{"compound": "MoGeSi(110) surface", "space_group": "I4mm", "system": "4.6 Å slab", "method": "PBE", "density of states within about 0.2 eV of the Fermi level [states/eV per atom]": 0.741}
{"compound": "tetragonal tungsten disilicide", "method": "WC", "density of states within about 0.2 eV of the Fermi level [states/eV per atom]": 0.090}
{"compound": "FeRu(110) surface", "space_group": "P4/mmm", "system": "5.4 Å slab", "method": "RPBE", "remark": "doubtful", "density of states within about 0.2 eV of the Fermi level [states/eV per atom]": 2.132}
{"compound": "MnP-type IrSi", "space_group": "Pnma", "system": "(001) surface, 12.6 Å film", "method": "WC", "density of states within about 0.2 eV of the Fermi level [states/eV per atom]": 0.441}
{"compound": "HfZrTiN₃(010) surface", "space_group": "Imm2", "system": "4.4 Å slab", "method": "r2SCAN", "remark": "doubtful", "density of states within about 0.2 eV of the Fermi level [states/eV per atom]": 0.459}
{"compound": "Ta₂NbC₂Si(110) surface", "space_group": "I4mm", "system": "8.7 Å slab", "method": "r²SCAN+rVV10", "density of states within about 0.2 eV of the Fermi level [states/eV per atom]": 0.335}
{"compound": "D022-TiGa3", "space_group": "I4/mmm", "method": "r2SCAN", "density of states within about 0.2 eV of the Fermi level [states/eV per atom]": 0.345, "mean Fermi velocity [10⁵ m/s]": 5.896}
{"compound": "CoNiAl₂", "space_group": "P4/mmm", "method": "r2SCAN", "density of states within about 0.2 eV of the Fermi level [states/eV per atom]": 0.347, "mean Fermi velocity [10⁵ m/s]": 6.510, "spin polarisation near the Fermi level [%]": 19.89, "largest spin moment on one atom [μB]": 0.805}
{"compound": "protactinium dicarbide", "system": "slab model of the (001) surface, thickness ≈ 9 Å, Si substituted for the outermost C", "method": "r2SCAN", "remark": "doubtful", "density of states within about 0.2 eV of the Fermi level [states/eV per atom]": 0.415}
{"compound": "TiPtSe₂Te₂", "space_group": "Cm", "method": "r²SCAN+D3(BJ)", "density of states within about 0.2 eV of the Fermi level [states/eV per atom]": 0.186}
{"compound": "BaRu₂P₂(101) surface", "space_group": "I4/mmm", "system": "7.6 Å slab", "method": "PBEsol", "density of states within about 0.2 eV of the Fermi level [states/eV per atom]": 0.771}
{"compound": "Bi2Te3-type In2Te3", "space_group": "R-3m", "system": "sheet, 2 layers", "method": "PBE+D4", "density of states within about 0.2 eV of the Fermi level [states/eV per atom]": 0.375}
{"compound": "cobalt", "system": "slab model of the (111) surface, thickness ≈ 8 Å, Ag substituted for the outermost Co", "method": "revPBE", "density of states within about 0.2 eV of the Fermi level [states/eV per atom]": 0.428, "spin polarisation near the Fermi level [%]": -31.54, "largest spin moment on one atom [μB]": 1.691}
{"compound": "PbTl₂GeTe₂", "space_group": "R3m", "system": "freestanding sheet, N = 2 layers", "method": "PBE+D3(BJ)", "density of states within about 0.2 eV of the Fermi level [states/eV per atom]": 0.129}
{"compound": "ordered Zr₀.₅Ti₀.₅Se₂", "space_group": "P2/m", "method": "PBE+D3(BJ)", "density of states within about 0.2 eV of the Fermi level [states/eV per atom]": 0.213}
{"compound": "Ta3CN2", "space_group": "Amm2", "system": "(010) surface, 18.5 Å film", "method": "PBE", "density of states within about 0.2 eV of the Fermi level [states/eV per atom]": 0.350}
{"compound": "TiMo₃CN", "space_group": "Imm2", "method": "PBE", "density of states within about 0.2 eV of the Fermi level [states/eV per atom]": 0.480}
{"compound": "Co₂Pd", "space_group": "P3̄m1", "method": "PBE", "density of states within about 0.2 eV of the Fermi level [states/eV per atom]": 0.882, "mean Fermi velocity [10⁵ m/s]": 3.668, "spin polarisation near the Fermi level [%]": -62.49, "largest spin moment on one atom [μB]": 1.888}
{"compound": "PdNiSi₂(010) surface", "space_group": "Pmc2₁", "system": "5.8 Å slab", "method": "r2SCAN", "density of states within about 0.2 eV of the Fermi level [states/eV per atom]": 0.519}
{"compound": "TiPt₃", "system": "slab model of the (111) surface, thickness ≈ 9 Å, In substituted for the outermost Pt", "method": "WC", "remark": "doubtful", "density of states within about 0.2 eV of the Fermi level [states/eV per atom]": 0.454}
{"compound": "ordered Si₁.₅Ge₀.₅C", "space_group": "Imm2", "method": "PBE", "density of states within about 0.2 eV of the Fermi level [states/eV per atom]": 0.128}
{"compound": "HfNiSi₄(112̄0) surface", "space_group": "R3̄m", "system": "7.3 Å slab", "method": "optB88-vdW", "density of states within about 0.2 eV of the Fermi level [states/eV per atom]": 0.437}
{"compound": "ordered PtGe₀.₅Si₀.₅(010) surface", "space_group": "P2₁/m", "system": "7.3 Å slab", "method": "LDA", "density of states within about 0.2 eV of the Fermi level [states/eV per atom]": 0.375}
{"compound": "In₃AsSb₂(112̄0) surface", "space_group": "P3̄m1", "system": "6.2 Å slab", "method": "r2SCAN", "remark": "doubtful", "density of states within about 0.2 eV of the Fermi level [states/eV per atom]": 0.619}
{"compound": "1H-CaAlSi", "space_group": "P-6m2", "system": "(11-20) surface, 8.4 Å film", "method": "PBEsol", "density of states within about 0.2 eV of the Fermi level [states/eV per atom]": 0.533}
{"compound": "Pd6GeSi2", "space_group": "P-62m", "system": "(10-10) surface, 22.7 Å film", "method": "r²SCAN+rVV10", "density of states within about 0.2 eV of the Fermi level [states/eV per atom]": 0.204}
{"compound": "MnCoSi(001) surface", "space_group": "Pnma", "system": "6.8 Å slab", "method": "PBE", "density of states within about 0.2 eV of the Fermi level [states/eV per atom]": 0.829, "spin polarisation near the Fermi level [%]": -56.53, "largest spin moment on one atom [μB]": 3.630}
{"compound": "AuSn4", "system": "(001) film, about 10 Å thick, with Ga for the outermost Sn", "method": "rev-vdW-DF2", "density of states within about 0.2 eV of the Fermi level [states/eV per atom]": 0.489}
{"compound": "NbWS₄", "space_group": "Cm", "system": "freestanding sheet, N = 2 layers", "method": "PBEsol", "density of states within about 0.2 eV of the Fermi level [states/eV per atom]": 0.461}
{"compound": "AuAg(112̄0) surface", "space_group": "R3̄m", "system": "5.8 Å slab", "method": "PBEsol", "remark": "doubtful", "density of states within about 0.2 eV of the Fermi level [states/eV per atom]": 0.408}
{"compound": "MgSb2", "space_group": "P21/m", "system": "(010) surface, 10.1 Å film", "method": "optB88-vdW", "density of states within about 0.2 eV of the Fermi level [states/eV per atom]": 0.245}
{"compound": "ordered NiGe₀.₅Si₀.₅(010) surface", "space_group": "P2₁/m", "system": "5.1 Å slab", "method": "PBE", "density of states within about 0.2 eV of the Fermi level [states/eV per atom]": 0.462}